Simulation summary

| formula | space group | system | theory | r2SCAN+U photon energy of the ²E_g → ⁴A_2g line of tetravalent manganese [eV] |
|---|---|---|---|---|
| tetragonal TaO$_{5}$P | P4/nmm | ion: Mn4+ | r²SCAN+U, scaled to measurement | 1.64 |
| pyrochlore Ti$_{2}$Y$_{2}$O$_{7}$ | - | - | r²SCAN+U, scaled to measurement | 1.86 |
| MgAl2O4 spinel | Fd-3m | - | r²SCAN+U, scaled to measurement | 1.86 |
| monoclinic NbLi$_{3}$O$_{4}$ | P2/c | - | r²SCAN+U, scaled to measurement | 1.75 |